With rev-vdW-DF2, we obtain for the band of the twist of CH2 bonded to C and Mo (mixed with the rock of CH3 bonded to C; one mode per cell) at the reacting site after the step O-MoCl4* + AlEt3 → O-MoEtCl3* + AlEt2Cl (earlier: MoCl5 binds at O-H and loses Cl as HCl) on (101)-oriented alpha-cristobalite SiO<sub>2</sub> with 4.9 Q3 Si-OH surface sites per nm² (1.6 nm² cell) (remark: such values missed their lab check in r2SCAN+rVV10; the product may have lower forms) a harmonic wavenumber of 867 cm-1.

With r2SCAN+rVV10, we obtain for the band of the O-H stretch of OH bonded to two Hf and Mo (one mode per cell) at the reacting site before the step O-H* + O-MoO2Cl* → (O)2MoO2* + HCl (earlier: MoO2Cl2 binds at O-H and loses Cl as HCl) on hydroxylated m-HfO<sub>2</sub>(001) surface at a bridging OH coverage of 7.6 nm⁻² (1.1 nm² cell) (remark: such values missed their lab check in r2SCAN+rVV10) a harmonic wavenumber of 3743 cm-1, an anharmonic wavenumber (Morse estimate) of 3554 cm-1 and a harmonic wavenumber with D in place of H of 2725 cm-1.